1. Au3Ba2Mg (space group #59): r²SCAN incompressibility 42 GPa
2. BaCuLaS5Th (space group #69), neutral vacancy on the sulfur sublattice, S-rich conditions: r²SCAN formation energy 3.2 eV
3. AgCaP (space group #194), (10-11) face: r²SCAN ΔE_ads of undissociated NH3 at the r²SCAN level -0.91 eV
4. FeGe3Mn4 (space group #162), (10-12) face: r²SCAN γ_surf 1.3 J/m^2